r2SCAN+rVV10 gives amorphous 44.6Al₂O₃-20.7B₂O₃-26.4SiO₂-8.3SrO (mol%) (remark: a learned potential made the glass) a specific heat capacity in the harmonic approximation at 100 K of 0.256 kJ/(kg K), a specific heat capacity in the harmonic approximation at 150 K of 0.411 kJ/(kg K), a specific heat capacity in the harmonic approximation at 200 K of 0.547 kJ/(kg K), a specific heat capacity in the harmonic approximation at 250 K of 0.661 kJ/(kg K), a specific heat capacity in the harmonic approximation at room temperature of 0.756 kJ/(kg K) and a specific heat capacity in the harmonic approximation at 400 K of 0.895 kJ/(kg K).
r2SCAN+rVV10 gives a-Si₀.₆₆Ca₀.₃₄O₁.₂₂₈N₀.₂₈₈ (remark: a learned potential made the glass) a specific heat capacity in the harmonic approximation at 500 K of 0.918 kJ/(kg K) and a specific heat capacity in the harmonic approximation at 600 K of 0.969 kJ/(kg K).
r2SCAN+rVV10 predicts that amorphous B53Mg47 oxynitride with 29% N (remark: a learned potential made the glass) has a specific heat capacity in the harmonic approximation at 500 K of 1.19 kJ/(kg K) and a specific heat capacity in the harmonic approximation at 600 K of 1.27 kJ/(kg K).
r2SCAN+rVV10 gives a-Si₂₂C₅₇H₂₁ (2.175 g/cc) (remark: a learned potential made the glass) a specific heat capacity in the harmonic approximation at 500 K of 1.23 kJ/(kg K) and a specific heat capacity in the harmonic approximation at 600 K of 1.35 kJ/(kg K).
r2SCAN+rVV10 gives amorphous 58ZnO-30SiO₂-12WO₃ (mol%) (remark: a learned potential made the glass) a specific heat capacity in the harmonic approximation at 100 K of 0.221 kJ/(kg K), a specific heat capacity in the harmonic approximation at 150 K of 0.314 kJ/(kg K), a specific heat capacity in the harmonic approximation at 200 K of 0.385 kJ/(kg K), a specific heat capacity in the harmonic approximation at 250 K of 0.440 kJ/(kg K), a specific heat capacity in the harmonic approximation at room temperature of 0.484 kJ/(kg K) and a specific heat capacity in the harmonic approximation at 400 K of 0.545 kJ/(kg K).
r2SCAN+rVV10 gives a-In₁₅Sb₅Se₈₀ (remark: a learned potential made the glass) a specific heat capacity in the harmonic approximation at 100 K of 0.215 kJ/(kg K), a specific heat capacity in the harmonic approximation at 150 K of 0.249 kJ/(kg K), a specific heat capacity in the harmonic approximation at 200 K of 0.264 kJ/(kg K), a specific heat capacity in the harmonic approximation at 250 K of 0.272 kJ/(kg K), a specific heat capacity in the harmonic approximation at room temperature of 0.277 kJ/(kg K) and a specific heat capacity in the harmonic approximation at 400 K of 0.282 kJ/(kg K).
DFT (r2SCAN) gives a-Cu₅₆B₂₂P₂₂ (remark: a learned potential made the glass) a specific heat capacity in the harmonic approximation at 100 K of 0.274 kJ/(kg K), a specific heat capacity in the harmonic approximation at 150 K of 0.359 kJ/(kg K), a specific heat capacity in the harmonic approximation at 200 K of 0.413 kJ/(kg K), a specific heat capacity in the harmonic approximation at 250 K of 0.448 kJ/(kg K), a specific heat capacity in the harmonic approximation at room temperature of 0.472 kJ/(kg K) and a specific heat capacity in the harmonic approximation at 400 K of 0.502 kJ/(kg K).
r2SCAN+rVV10 predicts that a-P₁₃Se₈₇ (remark: a learned potential made the glass) has a specific heat capacity in the harmonic approximation at 500 K of 0.335 kJ/(kg K) and a specific heat capacity in the harmonic approximation at 600 K of 0.337 kJ/(kg K).
r2SCAN+rVV10 gives a-Si₀.₈₇B₀.₁₃O₀.₆₄₈N₀.₈₅₈ (remark: a learned potential made the glass) a specific heat capacity in the harmonic approximation at 500 K of 0.987 kJ/(kg K) and a specific heat capacity in the harmonic approximation at 600 K of 1.06 kJ/(kg K).
r2SCAN+rVV10 predicts that a-Hf₀.₅₇Al₀.₄₃O₀.₇₁₄N₀.₇₁₄ (remark: a learned potential made the glass) has a specific heat capacity in the harmonic approximation at 500 K of 0.389 kJ/(kg K) and a specific heat capacity in the harmonic approximation at 600 K of 0.405 kJ/(kg K).
r2SCAN+rVV10 predicts that amorphous Ge17Sb8Te75 (remark: a learned potential made the glass) has a specific heat capacity in the harmonic approximation at 500 K of 0.210 kJ/(kg K) and a specific heat capacity in the harmonic approximation at 600 K of 0.210 kJ/(kg K).
r2SCAN+rVV10 gives a-Ge₃₈Sb₂₉Se₃₃ (remark: a learned potential made the glass) a specific heat capacity in the harmonic approximation at 100 K of 0.204 kJ/(kg K), a specific heat capacity in the harmonic approximation at 150 K of 0.239 kJ/(kg K), a specific heat capacity in the harmonic approximation at 200 K of 0.255 kJ/(kg K), a specific heat capacity in the harmonic approximation at 250 K of 0.264 kJ/(kg K), a specific heat capacity in the harmonic approximation at room temperature of 0.269 kJ/(kg K) and a specific heat capacity in the harmonic approximation at 400 K of 0.274 kJ/(kg K).